compound  space group  case  method  remark  result
carborundum  No. 186  W_Si at the Si core of the basal-plane 90° Shockley partial dislocation, 4H polytype, Burgers vector 1/3⟨1-100⟩, line along ⟨11-20⟩, glide plane (0001), core structure: glide set, with the single-period reconstruction, one defect per 12.3 Å of line  HSE06 on r2SCAN geometries  not checked against measurements  stable q (core site, E$_F$ − E$_V$ = E$_g$/2) 0.00 e; stable q (bulk site, E$_F$ − E$_V$ = E$_g$/2) 1 e; charge transition level ε(+1/0) at the dislocation core, relative to the bulk VBM 1.57 eV; charge transition level ε(0/-1) at the dislocation core, relative to the bulk VBM 2.10 eV; (+2/+1) transition level above the bulk valence band maximum for the defect in bulk material 1.03 eV; (+1/0) transition level above the bulk valence band maximum for the defect in bulk material 1.69 eV
aluminium arsenide  No. 216  As substituting for Al at the core of the As-core 30° Shockley partial, Burgers vector 1/6⟨112⟩, line along ⟨110⟩, glide plane (111), core structure: glide set, with its core atoms paired along the line, one defect per 16.1 Å of line  HSE06 on r2SCAN geometries  not checked against measurements  stable q (core site, E$_F$ − E$_V$ = E$_g$/2) 0.00 e; stable q (bulk site, E$_F$ − E$_V$ = E$_g$/2) 1 e; charge transition level ε(0/-2) at the dislocation core, relative to the bulk VBM 1.30 eV; (+2/+1) transition level above the bulk valence band maximum for the defect in bulk material 0.69 eV; (+1/0) transition level above the bulk valence band maximum for the defect in bulk material 1.13 eV